Q: What does r2SCAN meta-GGA give for Hf4 N7 Ti3 (R3̄m, rhombohedral)?
A: The unit-cell parameter a is 3.129 Å and the unit cell dimension c is 53.17 Å.

Q: What does GGA-PBE give for silicon replacing gallium (SiGa) in indium gallium zinc oxide (InGaZnO₄) (R3m, rhombohedral) (x_Si = 25%)?
A: The unit-cell parameter a is 3.366 Å, the unit cell dimension c is 25.97 Å, the ⟨d_NN⟩ (dopant site, 5-fold coordination) is 1.780 Å and the volume change per atom is -0.389 %.